Computed values

## Gd-doped wurtzite GaN with Gd on 16.7% of cation sites, (0001)-oriented film at +2% biaxial strain, single Ga40Gd8N48 special quasirandom structure, monodomain
DFT-r2SCAN results
remark: not checked against measurements
piezoelectric stress constant e33: 1.51 C m⁻²
piezoelectric stress constant e31: -0.38 C m⁻²
piezoelectric stress constant e15: -0.20 C m⁻²
e31,f: -0.95 C m⁻²

## Mo(CH3NCH2)* → Mo* + CH3NCH2* on Si-terminated MoSi2(112) in its tetragonal structure
rev-vdW-DF2 results
remark: this method missed its lab check; no saddle was found on the path
top of the proposed energy profile, referenced to the adsorbed reactant: 1.45 eV

## low-density amorphous InGaZnO4 (5.24 g/cm³), Zn atom (bonded to 4 O; 2.98 Å from the defect) at interstitial H (charge -1; as a hydroxyl; nearest metals Ga at 2.5 Å, Zn at 2.5 Å, In at 2.7 Å, Zn at 3.0 Å and In at 3.1 Å)
DFT-r2SCAN results
remark: such values missed their lab check; a learned potential made the glass; it may ionize in a larger cell; metals trap two of the electrons, and in HSE06 such forms are almost never as stable as charge +1; includes a lasting rearrangement of the glass
⁶⁷Zn C_Q: -20.6 MHz
quadrupolar asymmetry parameter ηQ: 0.74

## hydroxyl-covered wurtzite-type ZnO(0001) with 5.6 bridged OH groups per nm², band of the O-H stretch of OH bonded to three Zn (2 modes per cell) at the reacting site before the step O-H* + SiMe3(NMe2) → O-SiMe3* + HNMe2, cell area 1.1 nm²
r2SCAN+rVV10 results
remark: the slab has an unscreened polarization field
average length of the stretching bonds: 0.961 Å
interatomic force constant along the bond axis, from the Cartesian Hessian: 50.1 eV/Å²